Calculated properties

1. an SnS-type monolayer of GeSe, at +2% strain along the armchair axis with the other axis held, relaxed from a polar start: LDA (remark: not checked against measurements) armchair-direction cell parameter 4.106 Å, zigzag lattice parameter a_zz 3.913 Å, vertical distance between the topmost and bottommost atoms 2.60 Å, ferroelectric displacement of the metal atoms in the armchair direction 0.285 Å, in-plane polarization P_2D 323 pC/m, cation effective charge over the full polar displacement 5.7 e